BSE on r2SCAN gives CsF₈OP (space group P1̄, triclinic) an oxygen K-edge XANES linear dichroic signal of 24.12 Mb and a redshift of the first oxygen K-edge peak from the conduction band onset by the Bethe-Salpeter equation of 8.8 eV.
BSE on r2SCAN gives Br₃OTa (space group C2/m, monoclinic) an oxygen K-edge XANES linear dichroic signal of 4.33 Mb and a redshift of the first oxygen K-edge peak from the conduction band onset by the Bethe-Salpeter equation of 0.7 eV.
BSE on r2SCAN predicts that Al₃F₁₂MgNO (space group Pmm2, orthorhombic) has an oxygen K-edge XANES linear dichroic signal of 14.29 Mb and a redshift of the first oxygen K-edge peak from the conduction band onset by the Bethe-Salpeter equation of 7.2 eV.
BSE on r2SCAN predicts that F₁₀Hf₂O₂Sr₂ (space group C2/m, monoclinic) has an oxygen K-edge XANES linear dichroic signal of 17.22 Mb and a redshift of the first oxygen K-edge peak from the conduction band onset by the Bethe-Salpeter equation of 6.0 eV.
BSE on r2SCAN gives F₆N₂O₂Ti (space group P3̄m1, trigonal) an oxygen K-edge XANES linear dichroic signal of 14.65 Mb and a redshift of the first oxygen K-edge peak from the conduction band onset by the Bethe-Salpeter equation of 6.5 eV.
BSE on r2SCAN gives RbHfNOF6 (space group P3m1) an oxygen K-edge XANES linear dichroic signal of 13.83 Mb and a redshift of the first oxygen K-edge peak from the conduction band onset by the Bethe-Salpeter equation of 7.0 eV.
BSE on r2SCAN predicts that Cl₄ORu (space group I4, tetragonal) has an oxygen K-edge XANES linear dichroic signal of 8.86 Mb and a redshift of the first oxygen K-edge peak from the conduction band onset by the Bethe-Salpeter equation of 2.7 eV.
BSE on r2SCAN gives (NO)F·3HF (space group R3, rhombohedral) an oxygen K-edge XANES linear dichroic signal of 14.79 Mb and a redshift of the first oxygen K-edge peak from the conduction band onset by the Bethe-Salpeter equation of 8.1 eV.